Al3GaO6 (R32) was studied in PBE+D3(BJ) (remark: doubtful: it includes the strain energy of another functional's geometry), where its total energy with respect to the R3-ordered phase equals 9.084 meV atom⁻¹.